Computed values

| formula | space group | functional | result | measured |
|---|---|---|---|---|
| lithium thioantimonite | No. 161 | HSE06 | calculated smallest valence-to-conduction band separation at the same k-point 3.39 eV | - |
| F6 Rb2 Ti1 V1 | No. 12 | r²SCAN+U | calculated smallest valence-to-conduction band separation at the same k-point 2.13 eV | - |
| tungsten(VI) oxide | No. 19 | HSE06 | calculated smallest valence-to-conduction band separation at the same k-point 3.18 eV | WO3 (P21/c): smallest direct gap 3.5 eV (direct optical gap, photoelectrochemical) |
| Zn3Ga2Te2O12 | C2 | PBE | calculated smallest valence-to-conduction band separation at the same k-point 1.80 eV | - |
| Br1 Ca1 Cd1 F3 | No. 160 | HSE06 | calculated smallest valence-to-conduction band separation at the same k-point 4.40 eV | - |
| KPt2Se3 | R-3m | HSE06 | calculated smallest valence-to-conduction band separation at the same k-point 1.50 eV | - |
| Be1 N2 Na4 | No. 166 | HSE06 | calculated smallest valence-to-conduction band separation at the same k-point 1.34 eV | - |
| bismuth orthoborate | No. 167 | HSE06 | calculated smallest valence-to-conduction band separation at the same k-point 4.44 eV | - |
| Li2ZnO2 | Cc | HSE06 | calculated smallest valence-to-conduction band separation at the same k-point 4.35 eV | - |
| Mn2 Sb2 Zn1 | No. 137 | r²SCAN+rVV10 | calculated smallest valence-to-conduction band separation at the same k-point 0.82 eV | - |
| F13 Na5 Zr2 | No. 12 | HSE06 | calculated smallest valence-to-conduction band separation at the same k-point 8.61 eV | - |
| Br1 F2 Mo1 | No. 12 | r²SCAN+rVV10 | calculated smallest valence-to-conduction band separation at the same k-point 2.30 eV | - |
| Mn2 Sc1 Se4 Tl1 | No. 164 | r²SCAN | calculated smallest valence-to-conduction band separation at the same k-point 1.64 eV | - |
| F6 Hg1 Mg2 | No. 12 | HSE06 | calculated smallest valence-to-conduction band separation at the same k-point 4.68 eV; mass per unit volume 4.99 g/cm³; decomposition energy ΔE<sub>d</sub> (compound minus competing phases) 18 meV/atom | - |
| Au1 Br6 Rb2 Rh1 | No. 225 | HSEsol | calculated smallest valence-to-conduction band separation at the same k-point 1.02 eV; calculated band-gap energy (incl. SOC) 0.32 eV; mass per unit volume 5.55 g/cm³; decomposition energy ΔE<sub>d</sub> (compound minus competing phases) 102 meV/atom | - |
| Bi1 Br1 Cd1 O2 | No. 63 | r²SCAN+D4 | calculated smallest valence-to-conduction band separation at the same k-point 2.26 eV | - |